Computed values

Compound  Symmetry  Functional  Interband ε2 (0.5 eV)  Interband ε2 (0.75 eV)  Interband ε2 (1 eV)  Interband ε2 (1.25 eV)  Interband ε2 (1.5 eV)  Interband ε2 (2 eV)
Sc₅O₇  C2/m  r²SCAN  5.9  3.8  5.3  3.8  2.4  0.79